Calculated properties

DFT (LDA) predicts that Ge3La4SiZn4 (No. 44) (remark: doubtful: it includes the strain energy of another functional's geometry) has an excess enthalpy over a mechanical mixture of P63/mmc LaZnSi and P63/mmc LaZnGe of -0.204 meV/atom.